Simulation summary

Compound, Case, Theory, Remark, Core-level Zn 2p binding-energy shift (relative to its element's mean in the defect-free film) [eV]
InGaZnO4 in the amorphous phase, "Zn atom (neighbours O at 1.89, 1.96 and 2.11 Å; H at 1.59 Å; nearest metal Ga at 2.92 Å; 1.59 Å from the defect) at interstitial H (charge -1; as H on metal; nearest metals Zn at 1.6 Å, In at 1.9 Å, Zn at 2.6 Å, Ga at 3.0 Å and In at 3.3 Å)", r2SCAN ΔSCF, "not checked against measurements; a learned potential made the glass; usually not the lowest form at this charge; without the cell's charged background, about 0.2 eV higher per unit of positive charge", -0.01